Calculated properties

[DD-PBE0 on HSE06 geometries] diamond cubic Si (space group Fd-3m), Cd interstitial, charge +1, spin 1/2, about Td symmetry, nucleus: Cd with 10 Si at 2.53 to 2.80 Å, part of the defect and with the most spin (remark: this charge is never the stable one; probably depends on the cell's size; the isotropic part lacks core polarization): isotropic ¹¹¹Cd hyperfine coupling a = -3406 MHz, axial ¹¹¹Cd hyperfine coupling b (A∥ = a + 2b) = 0.00 MHz